Relaxed structures from a DFT study of Sn on Hf's site next to interstitial Cu in HfO2 (P21/c)

They can include metastable forms and reference structures, such as a clean host or a free molecule. Learned potentials proposed many of the starting structures, and made any amorphous part.

A periodic cell (CuHf47O96Sn, charge +2, net moment 1 μB), relaxed in r2SCAN:
145
Lattice="-4.2421 10.3633 -5.2226 4.2421 10.3633 5.2226 11.0983 -5.1817 -5.2226" pbc="T T T"
Hf 7.683 7.619 -8.933
O 6.14 6.473 -7.937
Cu 8.947 5.172 -7.839
O 6.651 3.986 -7.667
O 6.676 9.106 -7.727
O 8.497 1.751 -7.024
O 8.461 6.831 -7.016
O 3.347 6.932 -7.004
Hf -0.001 7.96 -6.788
Hf 5.073 8.001 -6.75
Hf 5.054 2.799 -6.739
Hf 2.251 10.587 -6.369
Hf 7.307 0.221 -6.312
Hf 2.195 5.392 -6.315
Hf 7.301 10.583 -6.3
O 9.009 4.356 -6.1
Sn 7.117 5.381 -6.119
O 3.957 9.544 -6.063
O 9.037 -0.846 -6.044
O 3.922 4.328 -6.017
O -1.151 9.495 -6.039
O 9.016 9.466 -6.028
O 10.84 6.517 -5.351
O 0.66 11.683 -5.367
O 10.893 -3.84 -5.316
O 5.739 1.35 -5.336
O 10.859 1.325 -5.33
O 0.621 6.511 -5.336
O 5.654 6.536 -5.285
O 5.736 11.71 -5.332
O 10.847 11.694 -5.325
O 1.212 8.988 -5.173
O 6.194 3.85 -5.07
O 6.228 9.027 -5.104
O 8.041 0.866 -4.409
O 2.901 6.003 -4.381
O 8.016 6.044 -4.38
O 2.917 11.205 -4.411
O 8.045 11.222 -4.406
Hf -0.226 10.142 -4.274
O -2.136 11.191 -4.336
Hf 9.754 -0.202 -4.135
Hf 4.602 4.954 -4.07
Hf 9.791 4.995 -4.12
Hf 9.761 10.14 -4.131
Hf 4.657 10.155 -4.128
Hf 9.756 15.344 -4.119
Hf 6.882 2.378 -3.691
Hf 11.993 2.37 -3.693
Hf 1.79 7.538 -3.697
Hf 6.853 7.592 -3.65
Hf 11.993 7.565 -3.7
Hf 6.868 12.74 -3.703
Hf 11.961 12.707 -3.702
Hf 1.794 12.753 -3.694
O 8.615 3.465 -3.464
O 8.6 -1.725 -3.431
O 3.464 3.429 -3.4
O 3.505 8.614 -3.437
O 8.592 8.633 -3.414
O -1.63 8.707 -3.424
O -1.648 13.792 -3.404
O 3.501 13.812 -3.425
O 8.614 13.804 -3.427
O 5.313 1.261 -2.731
O 10.415 1.258 -2.722
O 0.177 6.448 -2.718
O 5.286 6.434 -2.694
O 10.411 6.444 -2.73
O 0.2 11.603 -2.748
O 5.295 11.62 -2.719
O 10.419 11.634 -2.724
O 5.303 16.8 -2.734
O 5.805 -1.247 -2.531
O 0.68 3.929 -2.498
O 5.782 3.922 -2.482
O 10.921 3.94 -2.513
O 0.704 9.097 -2.545
O 5.788 9.111 -2.483
O 10.906 9.119 -2.508
O 0.675 14.284 -2.49
O 5.802 14.292 -2.502
O 2.486 1.713 -1.752
O 12.72 1.728 -1.79
O 7.632 1.754 -1.809
O 2.491 6.909 -1.788
O 7.599 6.927 -1.772
O 12.722 6.924 -1.795
O 2.495 12.104 -1.789
O 7.593 12.098 -1.793
O 2.502 17.276 -1.801
Hf -0.896 2.812 -1.527
Hf 4.219 2.801 -1.52
Hf 9.357 2.824 -1.532
Hf -0.837 7.92 -1.518
Hf 4.221 7.983 -1.505
Hf 9.334 7.999 -1.515
Hf -0.865 13.195 -1.512
Hf 4.232 13.172 -1.515
Hf 1.325 0.183 -1.085
Hf 1.34 5.383 -1.082
Hf 6.437 5.396 -1.075
Hf 11.56 5.404 -1.086
Hf 1.338 10.582 -1.097
Hf 6.428 10.579 -1.073
Hf 1.332 15.772 -1.088
O 3.05 4.312 -0.802
O 8.171 4.326 -0.825
O 13.294 4.338 -0.812
O 3.04 9.498 -0.815
O 8.164 9.519 -0.818
O 3.049 14.687 -0.811
O 4.855 6.508 -0.093
O 9.984 6.522 -0.115
O 4.852 11.694 -0.1
O 5.351 3.832 0.124
O 0.233 3.858 0.108
O 10.486 3.852 0.103
O 0.203 9.02 0.084
O 5.348 9.025 0.122
O 10.478 9.038 0.097
O 0.246 14.214 0.107
O 5.359 14.198 0.114
O 0.253 19.391 0.147
O 2.055 6.027 0.826
O 7.169 6.027 0.824
O 12.288 6.048 0.818
O 2.042 11.212 0.815
O 7.165 11.223 0.829
O 2.077 16.443 0.814
Hf 3.783 4.959 1.1
Hf 8.907 4.969 1.078
Hf 3.777 10.144 1.094
Hf 8.898 10.153 1.081
Hf 3.795 15.326 1.079
Hf 6 7.548 1.523
Hf 11.112 7.566 1.513
Hf 5.98 12.721 1.538
O 2.615 8.624 1.8
O 7.733 8.623 1.78
O 2.617 13.818 1.793
O 4.428 6.43 2.512
O 4.422 11.607 2.516
O 4.926 9.103 2.742
Hf 3.343 7.986 3.709

A periodic cell (CuHf47O96Sn, charge +1), relaxed in r2SCAN:
145
Lattice="-4.2421 10.3633 -5.2226 4.2421 10.3633 5.2226 11.0983 -5.1817 -5.2226" pbc="T T T"
Hf 7.688 7.597 -8.915
Cu 8.292 4.884 -8.391
O 6.072 6.528 -7.999
O 6.666 4.011 -7.691
O 6.661 9.131 -7.727
O 8.481 1.736 -7.04
O 3.353 6.931 -7.007
O 8.422 6.895 -6.999
Hf -0.025 7.981 -6.755
Hf 5.092 7.991 -6.755
Hf 5.072 2.817 -6.744
Hf 7.302 0.222 -6.308
Hf 2.195 5.405 -6.314
Hf 2.225 10.581 -6.333
Hf 7.303 10.586 -6.303
Sn 7.296 5.396 -6.101
O 9.029 -0.85 -6.043
O 3.923 4.328 -6.022
O 9.048 4.313 -6.027
O -1.174 9.512 -6.034
O 3.937 9.524 -6.043
O 9.018 9.486 -6.02
O 10.885 -3.852 -5.348
O 10.85 1.335 -5.337
O 5.734 1.357 -5.335
O 0.621 6.515 -5.33
O 5.736 6.515 -5.316
O 10.845 6.507 -5.331
O 0.646 11.689 -5.345
O 5.739 11.707 -5.33
O 10.852 11.674 -5.341
O 6.236 3.862 -5.094
O 1.163 9.015 -5.13
O 6.227 9.026 -5.103
O 8.045 0.881 -4.418
O 2.926 6.036 -4.398
O 2.927 11.216 -4.404
O 8.047 11.228 -4.401
O -2.097 11.304 -4.439
O 8.067 6.053 -4.317
Hf -0.324 10.154 -4.185
Hf 9.757 -0.2 -4.134
Hf 4.631 4.966 -4.104
Hf 9.819 4.962 -4.104
Hf 9.759 10.132 -4.136
Hf 4.654 10.151 -4.132
Hf 9.745 15.368 -4.138
Hf 6.884 2.382 -3.688
Hf 11.996 2.366 -3.696
Hf 1.77 7.547 -3.693
Hf 6.861 7.59 -3.657
Hf 11.991 7.562 -3.698
Hf 11.985 12.634 -3.736
Hf 1.778 12.747 -3.693
Hf 6.877 12.745 -3.701
O -1.56 8.558 -3.491
O 8.572 -1.694 -3.42
O 3.482 3.448 -3.416
O 8.611 3.46 -3.423
O 3.493 8.626 -3.425
O 8.592 8.639 -3.406
O -1.659 13.821 -3.39
O 3.499 13.809 -3.43
O 8.619 13.817 -3.422
O 5.312 1.262 -2.726
O 10.414 1.269 -2.722
O 0.188 6.429 -2.719
O 5.292 6.441 -2.712
O 10.42 6.444 -2.711
O 0.198 11.615 -2.727
O 5.31 11.622 -2.724
O 10.412 11.63 -2.73
O 5.295 16.805 -2.72
O 5.788 -1.249 -2.506
O 0.688 3.921 -2.501
O 5.79 3.93 -2.489
O 10.925 3.933 -2.498
O 0.692 9.106 -2.508
O 5.791 9.113 -2.489
O 10.909 9.117 -2.502
O 0.67 14.272 -2.498
O 5.805 14.297 -2.502
O 2.507 1.717 -1.807
O 7.622 1.742 -1.797
O 12.726 1.728 -1.789
O 2.495 6.907 -1.79
O 7.592 6.943 -1.756
O 12.727 6.92 -1.792
O 2.504 12.096 -1.792
O 7.607 12.11 -1.787
O 2.487 17.277 -1.785
Hf -0.896 2.814 -1.528
Hf 4.227 2.806 -1.522
Hf 9.346 2.818 -1.52
Hf -0.871 7.964 -1.518
Hf 4.219 7.987 -1.511
Hf 9.335 7.998 -1.509
Hf -0.913 13.156 -1.516
Hf 4.234 13.167 -1.526
Hf 1.333 0.218 -1.124
Hf 1.328 5.391 -1.085
Hf 6.438 5.401 -1.076
Hf 11.552 5.409 -1.084
Hf 1.329 10.585 -1.088
Hf 6.437 10.583 -1.082
Hf 1.326 15.735 -1.109
O 3.042 4.303 -0.803
O 8.17 4.332 -0.816
O 13.287 4.337 -0.818
O 3.046 9.502 -0.812
O 8.169 9.522 -0.814
O 3.061 14.681 -0.825
O 4.858 6.512 -0.103
O 9.972 6.527 -0.106
O 4.863 11.697 -0.111
O 5.354 3.84 0.118
O 0.225 3.855 0.109
O 10.483 3.854 0.11
O 0.249 9.019 0.108
O 5.357 9.027 0.116
O 10.472 9.042 0.11
O 0.238 14.196 0.104
O 5.369 14.206 0.108
O 0.255 19.368 0.13
O 2.056 6.033 0.817
O 7.165 6.028 0.834
O 12.27 6.056 0.813
O 2.053 11.218 0.82
O 7.172 11.225 0.818
O 2.057 16.356 0.808
Hf 3.777 4.952 1.097
Hf 8.905 4.972 1.088
Hf 3.782 10.144 1.087
Hf 8.896 10.155 1.09
Hf 3.808 15.314 1.082
Hf 5.998 7.55 1.524
Hf 11.105 7.575 1.53
Hf 5.998 12.733 1.52
O 2.621 8.625 1.801
O 7.725 8.63 1.792
O 2.625 13.807 1.79
O 4.426 6.427 2.502
O 4.434 11.616 2.494
O 4.925 9.106 2.729
Hf 3.348 7.988 3.704

A periodic cell (CuHf47O96Sn, charge -1), relaxed in r2SCAN:
145
Lattice="-4.2421 10.3633 -5.2226 4.2421 10.3633 5.2226 11.0983 -5.1817 -5.2226" pbc="T T T"
Hf 7.735 7.573 -8.918
O 6.192 6.379 -7.932
O 6.67 3.898 -7.721
O 6.867 8.918 -7.542
O 8.492 1.727 -7.04
O 8.562 6.82 -7.045
O 3.337 6.906 -6.979
Hf 5.066 2.815 -6.754
Hf 5.134 7.942 -6.782
Hf -0.025 7.988 -6.751
Hf 7.25 0.247 -6.358
Hf 2.183 5.397 -6.314
Hf 7.331 5.384 -6.318
Hf 2.101 10.581 -6.283
Hf 7.341 10.558 -6.291
O 8.996 -0.871 -6.201
O -1.176 9.527 -6.052
O 3.919 4.334 -6.044
O 9.033 4.288 -6.009
O 3.879 9.473 -6.045
O 9.075 9.474 -6.015
O 5.591 1.349 -5.372
O 10.817 -3.881 -5.332
O 0.623 6.526 -5.334
O 5.748 6.508 -5.341
O 10.859 6.523 -5.328
O 0.591 11.715 -5.326
O 5.69 11.708 -5.253
O 10.873 11.692 -5.324
O 6.225 3.854 -5.112
O 1.106 9.039 -5.109
O 6.185 9.041 -5.063
O 7.836 0.927 -4.517
O 2.916 6.025 -4.394
O 8.049 6.052 -4.41
O -2.187 11.216 -4.413
O 2.902 11.203 -4.404
O 8.048 11.217 -4.409
Sn 9.704 -0.259 -4.339
Hf 4.649 4.981 -4.14
Hf 9.782 4.972 -4.122
Hf 9.782 10.132 -4.143
Hf -0.476 10.154 -4.125
Hf 4.654 10.153 -4.094
Hf 9.77 15.309 -4.139
Hf 6.837 2.422 -3.707
Hf 12.022 2.361 -3.683
Hf 1.755 7.552 -3.699
Hf 6.869 7.561 -3.702
Hf 11.994 7.557 -3.706
Hf 1.764 12.741 -3.691
Hf 6.858 12.727 -3.69
Hf 11.995 12.731 -3.701
O 8.651 -2.01 -3.489
O 3.501 3.436 -3.448
O 8.603 3.456 -3.395
O -1.622 8.632 -3.441
O 3.478 8.629 -3.435
O 8.578 8.646 -3.421
O -1.596 13.79 -3.444
O 3.5 13.796 -3.441
O 8.6 13.78 -3.444
O 5.294 1.264 -2.712
O 0.192 6.433 -2.744
O 5.292 6.453 -2.732
O 10.402 6.471 -2.725
O 0.208 11.605 -2.721
O 5.277 11.608 -2.688
O 10.405 11.619 -2.733
O 5.273 16.789 -2.709
O 0.7 3.937 -2.554
O 5.797 -1.25 -2.503
O 10.579 1.462 -2.463
O 5.774 3.959 -2.492
O 10.923 4.005 -2.499
O 0.684 9.103 -2.494
O 5.782 9.112 -2.48
O 10.887 9.101 -2.528
O 0.696 14.283 -2.497
O 5.797 14.285 -2.51
Cu 8.883 0.325 -2.142
O 12.879 1.633 -1.821
O 2.486 1.755 -1.79
O 2.51 6.916 -1.813
O 7.592 6.928 -1.789
O 12.734 6.907 -1.802
O 2.494 12.107 -1.78
O 7.575 12.101 -1.795
O 2.489 17.303 -1.773
O 7.571 1.792 -1.744
Hf -0.857 2.786 -1.561
Hf 4.211 2.825 -1.524
Hf 9.378 2.898 -1.478
Hf -0.878 7.995 -1.524
Hf 4.219 7.988 -1.524
Hf 9.332 7.986 -1.526
Hf -0.881 13.153 -1.532
Hf 4.226 13.168 -1.521
Hf 1.325 0.224 -1.079
Hf 1.336 5.398 -1.101
Hf 6.424 5.416 -1.08
Hf 11.573 5.418 -1.084
Hf 1.325 10.573 -1.077
Hf 6.432 10.574 -1.071
Hf 1.333 15.757 -1.088
O 13.282 4.3 -0.826
O 3.093 4.359 -0.838
O 8.159 4.386 -0.806
O 3.058 9.511 -0.821
O 8.151 9.498 -0.815
O 3.076 14.713 -0.848
O -0.13 6.612 -0.166
O 4.866 6.529 -0.111
O 9.971 6.514 -0.113
O 4.859 11.702 -0.099
O 0.354 3.757 -0.012
O 5.374 3.845 0.117
O 10.47 3.849 0.114
O 5.355 9.029 0.117
O 10.468 9.024 0.096
O 0.258 9.069 0.135
O 0.28 14.208 0.11
O 5.368 14.201 0.092
O 0.262 19.385 0.112
O 12.238 5.943 0.841
O 2.081 6.025 0.81
O 7.159 6.04 0.842
O 2.063 11.211 0.822
O 7.154 11.198 0.836
O 2.068 16.389 0.82
Hf 3.795 4.963 1.094
Hf 8.893 4.979 1.097
Hf 3.791 10.148 1.09
Hf 8.91 10.153 1.075
Hf 3.796 15.325 1.077
Hf 11.115 7.532 1.528
Hf 6.006 7.569 1.528
Hf 6.007 12.741 1.515
O 2.651 13.77 1.739
O 2.636 8.63 1.794
O 7.74 8.624 1.789
O 4.465 6.429 2.495
O 4.437 11.616 2.501
O 4.943 9.117 2.721
Hf 3.379 7.98 3.701
